DFT results

At the r²SCAN+rVV10 level, SnBaS2 (P21/c) shows a largest principal effective mass of holes of 3.37 mₑ, an energy separation between the highest and second-highest valence bands at the VBM k-point of 0.17 eV, a minimum energy separation to the next conduction band for states near the CBM of 0.00 eV and a minimum splitting between the top two valence bands near the VBM of 0.00 eV. According to r²SCAN+rVV10, MgIn2Se2S2 (R-3m) has a largest principal effective mass of holes of 25.93 mₑ, an energy separation between the highest and second-highest valence bands at the VBM k-point of 0.21 eV, a minimum energy separation to the next conduction band for states near the CBM of 1.03 eV, a minimum splitting between the top two valence bands near the VBM of 0.00 eV, an energy separation between the CBM and the opposite-spin conduction band edge of 0.00 eV and an energy separation between the VBM and the opposite-spin valence band edge of 0.00 eV. At the r²SCAN+rVV10 level, LiAlSb (P-3m1) shows a largest principal effective mass of holes of 0.66 mₑ, an energy separation between the highest and second-highest valence bands at the VBM k-point of 1.37 eV, a minimum energy separation to the next conduction band for states near the CBM of 0.46 eV and a smallest vertical energy distance from the hole band to the next band near the VB edge of 1.28 eV. According to r²SCAN+rVV10, CdLiSb (Pnma) has a largest principal effective mass of holes of 0.68 mₑ, an energy separation between the highest and second-highest valence bands at the VBM k-point of 0.08 eV, a minimum energy separation to the next conduction band for states near the CBM of 0.58 eV, a minimum splitting between the top two valence bands near the VBM of 0.00 eV, an averaged effective mass of the heavier carrier type (electron or hole) of 0.38 mₑ and a contrast between the preferred directions of electrons and holes of 27.7. According to r2SCAN, InMg2SbO6 (R3) has a largest principal effective mass of holes of 4.87 mₑ, an energy separation between the highest and second-highest valence bands at the VBM k-point of 0.18 eV, a minimum energy separation to the next conduction band for states near the CBM of 3.86 eV and a minimum splitting between the top two valence bands near the VBM of 0.02 eV. According to r²SCAN+rVV10, In2BaTe4 (Cccm) has a largest principal effective mass of holes of 1.15 mₑ, an energy separation between the highest and second-highest valence bands at the VBM k-point of 0.02 eV, a minimum energy separation to the next conduction band for states near the CBM of 0.92 eV and a minimum splitting between the top two valence bands near the VBM of 0.00 eV. According to r2SCAN, CrSeCl (Pmmn) (remark: or more) has a largest principal effective mass of holes of 50 mₑ. According to r²SCAN+rVV10, PbCaSb2Br4 (P3m1) has a largest principal effective mass of holes of 11.12 mₑ, an energy separation between the highest and second-highest valence bands at the VBM k-point of 0.35 eV, a minimum energy separation to the next conduction band for states near the CBM of 0.44 eV, a minimum splitting between the top two valence bands near the VBM of 0.31 eV and an average in-plane electron effective mass of 0.25 mₑ. At the r²SCAN+rVV10 level, NiAs-type MnSe (P63/mmc) shows a largest principal effective mass of holes of 0.63 mₑ, an energy separation between the highest and second-highest valence bands at the VBM k-point of 0.00 eV, a minimum energy separation to the next conduction band for states near the CBM of 1.12 eV and a minimum splitting between the top two valence bands near the VBM of 0.00 eV. At the r²SCAN+rVV10 level, AgNaBr2 (P4/mmm) shows a largest principal effective mass of holes of 1.08 mₑ, an energy separation between the highest and second-highest valence bands at the VBM k-point of 0.09 eV, a minimum energy separation to the next conduction band for states near the CBM of 3.02 eV, a minimum splitting between the top two valence bands near the VBM of 0.00 eV, a maximum electron or hole effective mass over all directions of 1.08 mₑ and a DOS effective mass (electron or hole, whichever is larger) of 2.31 mₑ. According to r²SCAN+D4, NbS2BrCl (Cm) has a largest principal effective mass of holes of 24.15 mₑ, a m*_DOS,h of 4.64 mₑ, an energy separation between the highest and second-highest valence bands at the VBM k-point of 0.15 eV, a minimum splitting between the top two valence bands near the VBM of 0.06 eV and an average in-plane hole effective mass of 0.93 mₑ. According to r2SCAN, NbTaSe2Cl2 (Pmn21) has a largest principal effective mass of holes of 2.67 mₑ, an energy separation between the highest and second-highest valence bands at the VBM k-point of 0.84 eV, a minimum splitting between the top two valence bands near the VBM of 0.26 eV and a mean intralayer effective mass of holes with the r²SCAN functional of 0.50 mₑ. According to r2SCAN, TeO3 (R-3c) has a largest principal effective mass of holes of 4.511 mₑ and an energy separation between the highest and second-highest valence bands at the VBM k-point of 0.07 eV. According to r²SCAN+rVV10, PdTl2I4 (P4/mmm) has a largest principal effective mass of holes of 0.75 mₑ, an energy separation between the highest and second-highest valence bands at the VBM k-point of 0.33 eV, a minimum energy separation to the next conduction band for states near the CBM of 2.80 eV, a minimum splitting between the top two valence bands near the VBM of 0.24 eV, a maximum electron or hole effective mass over all directions of 2.86 mₑ and a DOS effective mass (electron or hole, whichever is larger) of 0.70 mₑ. At the a calculation of effective masses (r²SCAN on HSE06+D3's structure, without spin-orbit coupling) level, Ga7Cu3S12 (P-4) (remark: or more) shows a largest principal effective mass of holes of 50 mₑ. According to r²SCAN+rVV10, Cr2S2IBr (Pmm2) has a largest principal effective mass of holes of 3.75 mₑ, an energy separation between the highest and second-highest valence bands at the VBM k-point of 0.32 eV, a minimum energy separation to the next conduction band for states near the CBM of 0.01 eV and a minimum splitting between the top two valence bands near the VBM of 0.06 eV. According to r²SCAN+rVV10, RbMgI3 (P63/mmc) has a largest principal effective mass of holes of 1.55 mₑ, an energy separation between the highest and second-highest valence bands at the VBM k-point of 0.38 eV, a minimum energy separation to the next conduction band for states near the CBM of 0.52 eV, a minimum splitting between the top two valence bands near the VBM of 0.25 eV, an energy separation between the CBM and the opposite-spin conduction band edge of 0.00 eV and an energy separation between the VBM and the opposite-spin valence band edge of 0.00 eV. At the r²SCAN+rVV10 level, CuAlCl4 (P-42c) shows a largest principal effective mass of holes of 13.46 mₑ, an energy separation between the highest and second-highest valence bands at the VBM k-point of 0.07 eV, a minimum energy separation to the next conduction band for states near the CBM of 1.19 eV and a minimum splitting between the top two valence bands near the VBM of 0.00 eV. At the r2SCAN level, chalcopyrite-type zinc silicon phosphide shows a largest principal effective mass of holes of 0.49 mₑ, an energy separation between the highest and second-highest valence bands at the VBM k-point of 0.13 eV, a minimum energy separation to the next conduction band for states near the CBM of 0.24 eV, a minimum splitting between the top two valence bands near the VBM of 0.06 eV, an energy separation between the CBM and the opposite-spin conduction band edge of 0.00 eV and an energy separation between the VBM and the opposite-spin valence band edge of 0.00 eV. Experimentally, ZnSiP2 (I-42d) has a hole mass of 0.4 m_e. According to PBE, MgSbAsO6 (P312) has a largest principal effective mass of holes of 21.73 mₑ, a m*_DOS,h of 15.81 mₑ, an energy separation between the highest and second-highest valence bands at the VBM k-point of 0.48 eV and a minimum splitting between the top two valence bands near the VBM of 0.00 eV. At the r2SCAN level, CaLiSb (Pnma) shows a largest principal effective mass of holes of 0.66 mₑ, an energy separation between the highest and second-highest valence bands at the VBM k-point of 0.22 eV, a minimum energy separation to the next conduction band for states near the CBM of 0.00 eV, a minimum splitting between the top two valence bands near the VBM of 0.14 eV and a mean m* of the heavier charge carrier (r²SCAN) of 0.47 mₑ. According to r2SCAN, orthorhombic magnesium tin nitride has a largest principal effective mass of holes of 2.96 mₑ, an energy separation between the highest and second-highest valence bands at the VBM k-point of 0.10 eV, a minimum energy separation to the next conduction band for states near the CBM of 2.45 eV and a minimum splitting between the top two valence bands near the VBM of 0.02 eV. According to a calculation of effective masses (r²SCAN on HSE06's structure, without spin-orbit coupling), Zn5SeS4 (Imm2) (remark: or more) has a largest principal effective mass of holes of 50 mₑ. At the r2SCAN level, HfZnN2 (P3m1) shows a largest principal effective mass of holes of 1.61 mₑ, an energy separation between the highest and second-highest valence bands at the VBM k-point of 0.00 eV, a minimum energy separation to the next conduction band for states near the CBM of 1.73 eV and a minimum splitting between the top two valence bands near the VBM of 0.00 eV.